Computed values

Compound & Symmetry & Method & Formation energy [eV/atom] \\
\hline
Ir₃Ni₂Cu & P3m1, #156 & DFT (r2SCAN) & 0.10 \\
SrPb₃Ti₄O₁₂ & Amm2, #38 & DFT (PBEsol) & -2.58 \\